Crystal, Space group, Theory, Result
Gd2Fe12P7, #6, r²SCAN, magnetisation 0.40 T; spin polarisation at Fermi level 18 %
Mg2NiP, Amm2, r²SCAN, field gradient Vzz (Ni) -2.81 ×10²¹ V/m²; field gradient's asymmetry (Ni) 0.92; quadrupole coupling size (Ni) 11.0 MHz; highest NQR line (Ni) 6.23 MHz; field gradient Vzz (P) 1.26 ×10²¹ V/m²; field gradient's asymmetry (P) 0.72
Ni5Ir4Ga4, #87, r²SCAN, nearest neighbours (Ni–Ga) 2.44 Å; nearest neighbours (Ni–Ni) 2.47 Å; nearest neighbours (Ir–Ga) 2.58 Å
Ba2Ta2O7, #12, r²SCAN, distance to the next valence band 0.00 eV